DFT results

| Compound | Symmetry | Functional | Remark | Energy of mixing from PtHg4Cu3 and PtAg4Cu3 in the Pmmm structure [meV/atom] |
|---|---|---|---|---|
| Ag3 Cu3 Hg1 Pt1 | Pmmm | hybrid DFT (HSE06) | doubtful: it includes the strain energy of another functional's geometry | -9.082 |